Calculated properties

1. a-SiO2 with a surface OH coverage of 4.1 per nm², acetylacetone (enol) adsorbed, supercell area 1.45 nm², p_gas = 10 Pa: transition-state theory on r2SCAN+rVV10 (remark: not checked against measurements; one patch of a glass that a learned potential made; the slab has a lower form) log10 θeq of the intact molecule at 250 °C, neglecting reactions -3.5
2. a-Al2O3 with a surface OH coverage of 7.2 per nm², AsH3 adsorbed, supercell area 1.11 nm², p_gas = 10 Pa: transition-state theory on rev-vdW-DF2//r2SCAN+rVV10 (remark: not checked against measurements; one patch of a glass that a learned potential made; the slab has a lower form) log10 θeq of the intact molecule at 250 °C, neglecting reactions -8.4
3. clean tungsten (110) surface, MoCl5 adsorbed on a full inhibitor layer of butyl(dimethylamino)dimethylsilane (bound by SiMe2(nBu)(NMe2) → SiC8H20N* + ½ H2; 2.0 per nm²), less one molecule per cell,, supercell area 1.48 nm², p_gas = 10 Pa: transition-state theory on r2SCAN+rVV10 (remark: not checked against measurements; with estimated vibrations) log10 θeq of the intact molecule at 400 °C, neglecting reactions 0.0
4. amorphous Si3N4 with 4.3 NH2 and 4.3 NH per nm², bis(cyclopentadienyl)ruthenium adsorbed on a full inhibitor layer of acetic acid (bound by AcOH + NH2* → C2H3O2* + NH3; 4.3 per nm²), less one molecule per cell,, 1.16 nm² cell, gas at 10 Pa: transition-state theory on HSE06-D3(BJ)//r2SCAN+rVV10 (remark: not checked against measurements; one patch of a glass that a learned potential made; the slab has a lower form; with estimated vibrations) log10 θeq of the intact molecule at 250 °C, neglecting reactions -5.0